crystal; symmetry; system; method; result
Cd2Zn2S3Te; P3m1; (11-20) surface, 6.1 Å film; DFT-PBEsol; IP 5.60 eV
PtSnS₄; P2/m; two-dimensional structure, 2 layers; DFT (LDA); electron affinity χ 5.13 eV